Simulation summary

We ran PET-OMat-S (machine-learned potential) on Gd3GaC in Pm-3m and found that its formation energy from the elements is -0.44 eV atom⁻¹.
When tetragonal AlBaGeF in P4/nmm is calculated with SG4, the formation energy from the elements is -1.71 eV atom⁻¹.
We ran DFT-PBEsol on triclinic AlAgCl3Br in P1 and found that its formation energy from the elements is -1.16 eV atom⁻¹.
We ran r2SCAN+D4 on LiICl2 in P63/mmc (remark: doubtful: it includes the strain energy of another functional's geometry) and found that its formation energy from the elements is -1.19 eV atom⁻¹.
When orthorhombic AlRu3Mo2 in Cmmm is calculated with SevenNet-l3i5 (machine-learned potential), the formation energy from the elements is -0.20 eV atom⁻¹.
We ran rVV10 on orthorhombic La2Ba2AsP in Imma (remark: doubtful: it includes the strain energy of another functional's geometry) and found that its formation energy from the elements is -0.84 eV atom⁻¹.
When orthorhombic Rb3FrI4 in Cmmm is calculated with PBEsol+SOC (remark: doubtful: it includes the strain energy of another functional's geometry), the formation energy from the elements is -1.61 eV atom⁻¹.
When tetragonal GaZnCd4 in P4/mmm is calculated with hybrid DFT (HSE06), the formation energy from the elements is 0.04 eV atom⁻¹.